Simulation summary

We ran r²SCAN+rVV10 on the band of the O-H stretch of hydrogen-bonded OH bonded to Hf (one mode per cell) on amorphous HfO2 with 6.7 OH per nm² (1.2 nm² cell) (remark: such values missed their lab check in r2SCAN+rVV10; one small patch, and a learned potential made the glass; rough for a hydrogen-bonded group) and found that its ν_anh (Morse estimate) is 3440 cm⁻¹.
When the band of the O-H stretch of weakly hydrogen-bonded OH bonded to Si (one mode per cell) on α-cristobalite SiO2(101) with OSi(CH3)3 and OH surface densities of 2.4 and 2.4 nm⁻², respectively (computational cell 1.6 nm² in area) is calculated with r²SCAN+rVV10 (remark: such values missed their lab check in r2SCAN+rVV10; one of several forms of this termination; rough for a hydrogen-bonded group), the ν_anh (Morse estimate) is 3605 cm⁻¹.
When the band of the N-H stretch of hydrogen-bonded NH bonded to two Si (one mode per cell) at the reacting site after the step N-H* + SiMe3(NMe2) → N-SiMe2(NMe2)* + CH4 on β-Si3N4(0001) with 6.0 NH2/nm² and 6.0 NH/nm² (computational cell 1.5 nm² in area) is calculated with r²SCAN+rVV10 (remark: such values missed their lab check in r2SCAN+rVV10; the product may have lower forms; rough for a hydrogen-bonded group), the ν_anh (Morse estimate) is 3140 cm⁻¹.